Crystal	Symmetry	Functional	Remark	Result
BaHfP$_{2}$	C2/m, No. 12	PET-OMat-S (machine-learned potential)	-	shear modulus (Hill average) 44.84 GPa; Young's modulus (Hill average) 111.8 GPa; Poisson's ratio (Hill average) 0.247; longitudinal speed of sound in a polycrystal 4.587 km/s; transverse speed of sound in a polycrystal 2.659 km/s; elastic Debye temperature 301.6 K
Fe7Ir	I4/mmm	MACE-MPA-0 (machine-learned potential)	-	shear modulus (Hill average) 86.50 GPa; Young's modulus (Hill average) 226.4 GPa; elastic constant C11 335.1 GPa; elastic constant C12 83.23 GPa; elastic constant C13 166.9 GPa; elastic constant C33 271.1 GPa
Mg$_{2}$CdHgTeSe$_{3}$	P1, No. 1	PET-OMAD-S (machine-learned potential)	-	shear modulus (Hill average) 12.29 GPa; Young's modulus (Hill average) 33.76 GPa; highest zone-centre vibration of the computed cell 278.9 cm⁻¹; energy of mixing from Mg2CdHgTe4 and Mg2CdHgSe4 in the I-4 structure 6.482 meV/atom; Poisson's ratio (Hill average) 0.373; longitudinal speed of sound in a polycrystal 3.410 km/s
La$_{4}$SbSe$_{2}$S	Fmmm, No. 69	PET-MAD-S 1.6 (machine-learned potential)	-	shear modulus (Hill average) 32.89 GPa; Young's modulus (Hill average) 84.53 GPa; highest zone-centre vibration of the computed cell 207.9 cm⁻¹; energy of mixing from La4SbSe3 and La4SbS3 in the Pmmm structure 10.49 meV/atom; Poisson's ratio (Hill average) 0.285; longitudinal speed of sound in a polycrystal 4.216 km/s
In$_{4}$SiCS$_{2}$	I-42m, No. 121	PET-OMAD-S+D3(BJ) (machine-learned potential)	-	shear modulus (Hill average) 32.31 GPa; Young's modulus (Hill average) 83.73 GPa; highest zone-centre vibration of the computed cell 586.3 cm⁻¹; energy of mixing from In2CS and In2SiS in the P-4m2 structure 4.599 meV/atom; Poisson's ratio (Hill average) 0.296; longitudinal speed of sound in a polycrystal 4.668 km/s
In$_{2}$Al$_{2}$PSb$_{2}$As	Cmm2, No. 35	MACE-MPA-0 (machine-learned potential)	-	shear modulus (Hill average) 24.24 GPa; Young's modulus (Hill average) 63.52 GPa; highest zone-centre vibration of the computed cell 356.4 cm⁻¹; energy of mixing from In2Al2PAs3 and In2Al2PSb3 in the Cmm2 structure 15.81 meV/atom; Poisson's ratio (Hill average) 0.310; Vickers hardness (empirical estimate) 3.660 GPa
Sc2GeO5	C2/c	MACE-MPA-0 (machine-learned potential)	-	shear modulus (Hill average) 61.18 GPa; Young's modulus (Hill average) 159.8 GPa; Poisson's ratio (Hill average) 0.306; longitudinal speed of sound in a polycrystal 7.528 km/s; transverse speed of sound in a polycrystal 3.980 km/s; elastic Debye temperature 562.8 K
MgZnSi$_{2}$Sb$_{2}$As$_{2}$	C2, No. 5	PET-OMAD-S (machine-learned potential)	-	shear modulus (Hill average) 24.77 GPa; Young's modulus (Hill average) 64.73 GPa; highest zone-centre vibration of the computed cell 358.0 cm⁻¹; energy of mixing from MgSiSbAs and ZnSiSbAs in the I212121 structure 11.72 meV/atom; Poisson's ratio (Hill average) 0.307; longitudinal speed of sound in a polycrystal 4.479 km/s
ScPdCuNi3	R3m	PET-OMat-S (machine-learned potential)	-	shear modulus (Hill average) 71.04 GPa; Young's modulus (Hill average) 184.7 GPa; highest zone-centre vibration of the computed cell 359.5 cm⁻¹; energy of mixing from ScPdNi4 and ScPdCu4 in the F-43m structure 1.091 meV/atom; Poisson's ratio (Hill average) 0.300; longitudinal speed of sound in a polycrystal 5.490 km/s
YIn$_{2}$Sc$_{3}$Pd$_{6}$	Immm, No. 71	PET-MAD-S 1.6 (machine-learned potential)	-	shear modulus (Hill average) 32.17 GPa; Young's modulus (Hill average) 87.37 GPa; highest zone-centre vibration of the computed cell 241.7 cm⁻¹; Poisson's ratio (Hill average) 0.358; longitudinal speed of sound in a polycrystal 4.182 km/s; transverse speed of sound in a polycrystal 1.968 km/s
In$_{2}$GaAsSb$_{2}$	I-4m2, No. 119	DFT-PBEsol	-	shear modulus (Hill average) 24.88 GPa; Young's modulus (Hill average) 63.87 GPa; elastic constant C11 86.25 GPa; elastic constant C12 23.37 GPa; elastic constant C13 37.84 GPa; elastic constant C33 72.46 GPa
Y$_{2}$CoNi$_{3}$Si$_{2}$Ge$_{2}$	I2$_{1}$2$_{1}$2$_{1}$, No. 24	PET-OMat-S (machine-learned potential)	-	shear modulus (Hill average) 55.24 GPa; Young's modulus (Hill average) 145.0 GPa; highest zone-centre vibration of the computed cell 364.2 cm⁻¹; energy of mixing from Y2CoNi3Ge4 and Y2CoNi3Si4 in the P-4m2 structure 7.178 meV/atom; Poisson's ratio (Hill average) 0.313; longitudinal speed of sound in a polycrystal 5.527 km/s
Cu4Al4S4Te3Se	Pm	PET-MAD-S 1.6 (machine-learned potential)	-	shear modulus (Hill average) 27.80 GPa; Young's modulus (Hill average) 72.51 GPa; highest zone-centre vibration of the computed cell 436.6 cm⁻¹; energy of mixing from CuAlSTe and CuAlSSe in the Ama2 structure -0.072 meV/atom; Poisson's ratio (Hill average) 0.304; longitudinal speed of sound in a polycrystal 4.681 km/s
WMo4Se10	Cm	PET-OMat-S+D3(BJ) (machine-learned potential)	-	shear modulus (Hill average) 34.84 GPa; Young's modulus (Hill average) 86.26 GPa; Poisson's ratio (Hill average) 0.238
Mg$_{5}$Zn$_{7}$Ge$_{6}$O$_{24}$	P1, No. 1	rigid-ion Morse (force field)	-	shear modulus (Hill average) 30.38 GPa; Young's modulus (Hill average) 83.86 GPa; highest zone-centre vibration of the computed cell 883.3 cm⁻¹; energy of mixing from Zn2GeO4 and Mg2GeO4 in the R-3 structure -0.290 meV/atom; Poisson's ratio (Hill average) 0.380; longitudinal speed of sound in a polycrystal 6.166 km/s
SrPd4In	F-43m	MACE-MPA-0 (machine-learned potential)	-	shear modulus (Hill average) 27.52 GPa; Young's modulus (Hill average) 74.83 GPa; elastic constant C11 120.7 GPa; elastic constant C12 72.83 GPa; elastic constant C44 30.23 GPa; Poisson's ratio (Hill average) 0.359
Hf$_{3}$Cr$_{3}$As$_{2}$P	P-6, No. 174	MACE-MPA-0 (machine-learned potential)	doubtful: it relaxed to a cell whose proportions differ from the given one's by over 8%	shear modulus (Hill average) 69.70 GPa; Young's modulus (Hill average) 181.9 GPa; highest zone-centre vibration of the computed cell 296.6 cm⁻¹; energy of mixing from HfCrP and HfCrAs in the P-62m structure 31.03 meV/atom; Poisson's ratio (Hill average) 0.305; longitudinal speed of sound in a polycrystal 4.853 km/s
CsRbCu$_{2}$F$_{6}$	I422, No. 97	HSE03	-	shear modulus (Hill average) 18.82 GPa; Young's modulus (Hill average) 46.82 GPa; energy of mixing from CsCuF3 and RbCuF3 in the I4/mcm structure 6.187 meV/atom; Poisson's ratio (Hill average) 0.244; longitudinal speed of sound in a polycrystal 3.451 km/s; transverse speed of sound in a polycrystal 2.009 km/s
In$_{4}$AsSb$_{3}$	I-42m, No. 121	MACE-MPA-0 (machine-learned potential)	-	shear modulus (Hill average) 17.59 GPa; Young's modulus (Hill average) 46.37 GPa; elastic constant C11 55.49 GPa; elastic constant C12 35.96 GPa; elastic constant C13 35.95 GPa; elastic constant C33 56.02 GPa
HfZrS$_{6}$	Pm, No. 6	PET-MAD-S 1.6+D3(BJ) (machine-learned potential)	-	shear modulus (Hill average) 26.46 GPa; Young's modulus (Hill average) 64.71 GPa; energy of mixing from HfS3 and ZrS3 in the P21/m structure 0.361 meV/atom; Poisson's ratio (Hill average) 0.223
Y$_{4}$Au$_{4}$SiGe$_{3}$	Cm, No. 8	PET-OMAD-S (machine-learned potential)	-	shear modulus (Hill average) 47.91 GPa; Young's modulus (Hill average) 123.8 GPa; highest zone-centre vibration of the computed cell 311.7 cm⁻¹; energy of mixing from YAuSi and YAuGe in the P63mc structure 1.391 meV/atom; Poisson's ratio (Hill average) 0.292; longitudinal speed of sound in a polycrystal 4.133 km/s
Ga$_{13}$CN	R3m, No. 160	DFT-PBEsol	-	shear modulus (Hill average) 35.59 GPa; Young's modulus (Hill average) 91.88 GPa; highest zone-centre vibration of the computed cell 692.8 cm⁻¹; Poisson's ratio (Hill average) 0.291; longitudinal speed of sound in a polycrystal 4.720 km/s; transverse speed of sound in a polycrystal 2.564 km/s
LaCuHf$_{2}$N$_{4}$	Cmcm, No. 63	DFT-PBEsol	-	shear modulus (Hill average) 124.8 GPa; Young's modulus (Hill average) 312.3 GPa; Poisson's ratio (Hill average) 0.252; longitudinal speed of sound in a polycrystal 6.041 km/s; transverse speed of sound in a polycrystal 3.481 km/s; elastic Debye temperature 497.1 K
Co4Pd2Ni	R3m	MACE-MPA-0 (machine-learned potential)	-	shear modulus (Hill average) 81.72 GPa; Young's modulus (Hill average) 214.0 GPa; elastic constant C11 321.7 GPa; elastic constant C12 139.7 GPa; elastic constant C13 105.7 GPa; elastic constant C33 339.9 GPa
Ca$_{2}$Ag$_{2}$Al$_{5}$Ga	Amm2, No. 38	PET-MAD-S 1.6 (machine-learned potential)	-	shear modulus (Hill average) 35.54 GPa; Young's modulus (Hill average) 90.63 GPa; highest zone-centre vibration of the computed cell 359.8 cm⁻¹; energy of mixing from CaAgGa3 and CaAgAl3 in the I4mm structure -32.11 meV/atom; Poisson's ratio (Hill average) 0.275; longitudinal speed of sound in a polycrystal 5.282 km/s
Zr$_{2}$VCu$_{3}$	R-3m, No. 166	PET-OMat-S (machine-learned potential)	-	shear modulus (Hill average) 29.34 GPa; Young's modulus (Hill average) 81.38 GPa; elastic constant C11 161.9 GPa; elastic constant C12 101.5 GPa; elastic constant C13 87.53 GPa; elastic constant C33 206.3 GPa
Fe$_{7}$Co	P-6m2, No. 187	EAM (force field)	-	shear modulus (Hill average) 27.78 GPa; Young's modulus (Hill average) 77.11 GPa; elastic constant C11 155.6 GPa; elastic constant C12 131.8 GPa; elastic constant C13 56.42 GPa; elastic constant C33 229.8 GPa
MgYCuP$_{2}$	P3m1, No. 156	PET-OMat-S (machine-learned potential)	-	shear modulus (Hill average) 40.13 GPa; Young's modulus (Hill average) 100.4 GPa; elastic constant C11 157.0 GPa; elastic constant C12 47.21 GPa; elastic constant C13 44.64 GPa; elastic constant C33 68.79 GPa
Ba6PtS5	C2/m	PET-OMAD-S (machine-learned potential)	-	shear modulus (Hill average) 23.49 GPa; Young's modulus (Hill average) 59.89 GPa; Poisson's ratio (Hill average) 0.275; longitudinal speed of sound in a polycrystal 3.844 km/s; transverse speed of sound in a polycrystal 2.141 km/s; elastic Debye temperature 223.9 K
AgCu5	P4/mmm	SevenNet-0 (machine-learned potential)	-	shear modulus (Hill average) 34.38 GPa; Young's modulus (Hill average) 94.70 GPa; elastic constant C11 179.7 GPa; elastic constant C12 92.03 GPa; elastic constant C13 117.6 GPa; elastic constant C33 143.7 GPa
CsPbInCl6	P312	PET-OMat-S (machine-learned potential)	-	shear modulus (Hill average) 3.92 GPa; Young's modulus (Hill average) 10.58 GPa; elastic constant C11 22.45 GPa; elastic constant C12 15.22 GPa; elastic constant C13 7.99 GPa; elastic constant C33 11.14 GPa
PtPd$_{5}$	P-6m2, No. 187	EAM (force field)	-	shear modulus (Hill average) 54.64 GPa; Young's modulus (Hill average) 150.8 GPa; elastic constant C11 309.8 GPa; elastic constant C12 188.6 GPa; elastic constant C13 144.0 GPa; elastic constant C33 308.7 GPa